compound & symmetry & method & bulk modulus K [GPa] & measured \\
\hline
ZrVO4 (zirconium vanadium oxide) & P2/c, monoclinic & r2SCAN+U & 235 & - \\
CoO (cobalt oxide) & R-3m, rhombohedral & r2SCAN+U & 194 & CoO (Fm-3m): bulk modulus = 190.5 GPa (298 K) \\